Experimentally, Co (Fm-3m) has a mean surface energy of 2.282 J/m² (high temperature, near melting point). We ran TM on the (111) facet of β-Co (14.0 Å thin film) (remark: doubtful: it includes the strain energy of another functional's geometry) and found that its surface energy is 2.77 J/m2.